Simulation summary

formula  case  method  remark  avg. NN bond length at the Ta atom [Å]  Ta offset from the regular lattice position [Å]  avg. NN bond length of the replaced host atom (undoped) [Å]
2H-WSe2 (P63/mmc) with Ta on 12.5% of the W sites (2.0×10²¹ cm⁻³)  bulk layered crystal, periodic array of neutral dopants, at the undoped r2SCAN+rVV10 lattice, site symmetry -6m2  r2SCAN+rVV10  not checked against measurements  2.557  0.00  2.533